Formula  Space group  Method  Remark  Percentage Pt s character of the projected density of states at the Fermi level [%]  Pt p-orbital share of the PDOS at EF [%]  Pt-d fraction of the projected DOS at the Fermi energy [%]  Percentage Ge s character of the projected density of states at the Fermi level [%]  Ge p-orbital share of the PDOS at EF [%]
Pt3Ge2  Cmcm  r2SCAN  not checked against measurements; the lattice has imaginary phonons at 295 K in one or more functionals  6  3  52  9  30